Computed values

non-crystalline InGaZnO4, Ga atom (bonded to 4 O; 2.46 Å from the defect) at interstitial H (charge +1; as a hydroxyl; nearest metals Zn at 2.3 Å, Ga at 2.5 Å, Zn at 2.6 Å, Ga at 2.7 Å and Zn at 3.4 Å); r²SCAN (remark: not checked against measurements; a learned potential made the glass; without the cell's charged background, about 0.2 eV higher per unit of positive charge; with the core hole its sign may differ); initial-state Ga 1s binding-energy shift (relative to its element's mean in the defect-free film) 0.10 eV; initial-state Ga 1s binding-energy shift (relative to the same atom without the defect) 0.43 eV
a-InGaO (In:Ga = 1:5), Ga atom (neighbours O at 1.87, 1.92, 1.98 and 2.00 Å; H at 1.68 Å; nearest metal Ga at 2.95 Å; 1.68 Å from the defect) at an O vacancy holding two H (charge 0; as two H on metals; the missing O was bonded to 1 In and 3 Ga; nearest metals Ga at 2.1 Å, Ga at 2.1 Å, In at 2.3 Å, Ga at 2.8 Å and In at 3.5 Å); r²SCAN (remark: not checked against measurements; a learned potential made the glass; with the core hole its sign may differ); initial-state Ga 1s binding-energy shift (relative to its element's mean in the defect-free film) -0.07 eV; initial-state Ga 1s binding-energy shift (relative to the same atom without the defect) -0.20 eV
non-crystalline Ga2O3, Ga atom (bonded to 4 O; to 5 O without the defect; 2.91 Å from the defect) at interstitial H (charge -1; as H on metal; nearest metals Ga at 1.5 Å, Ga at 2.9 Å, Ga at 2.9 Å, Ga at 3.0 Å and Ga at 3.0 Å); r²SCAN (remark: not checked against measurements; a learned potential made the glass; usually not the lowest form at this charge; includes a lasting rearrangement of the glass; without the cell's charged background, about 0.2 eV higher per unit of positive charge; with the core hole its sign may differ); initial-state Ga 1s binding-energy shift (relative to its element's mean in the defect-free film) 0.20 eV; initial-state Ga 1s binding-energy shift (relative to the same atom without the defect) 0.31 eV